Simulation summary

| formula | theory | remark | energy of reaction with all species adsorbed separately [eV] |
|---|---|---|---|
| step BF* + H* → HF* + B* on the (110) facet of Mo | r2SCAN+rVV10//rev-vdW-DF2 | not checked against measurements | 2.07 |
| loss of one H atom from adsorbed CH3C(O)O to the Ru(10-11) surface, leaving CH2C(O)O* and H* | optB88-vdW//rev-vdW-DF2 | not checked against measurements | 0.01 |
| step in which adsorbed WO2Cl2 and adsorbed SiH3 react to give adsorbed WO2Cl and adsorbed SiH3Cl on Si-terminated tetragonal WSi2(112) | r2SCAN+rVV10//rev-vdW-DF2 | this method puts whole depositions too far uphill | 0.40 |
| CCO(ads) → CO(ads) + C(ads) on Ir(111) | r2SCAN+rVV10//rev-vdW-DF2 | not checked against measurements | -0.99 |